At the HSE06 level, Mo at an interstitial site (Mo_i) in monoclinic hafnium oxide [P21/c] (charge -1, spin 1/2, about C1 symmetry, nucleus: Hf with 7 O at 2.12 to 2.27 Å and 1 Mo at 2.53 Å, 2.53 Å from the atom with the most spin) (remark: hardly checked against measurements for such a metal; the isotropic part lacks core polarization) shows an isotropic hyperfine coupling constant of ¹⁷⁷Hf of 8.43 MHz and a dipolar ¹⁷⁷Hf hyperfine coupling constant T (A∥ = a_iso + 2T) of -0.65 MHz.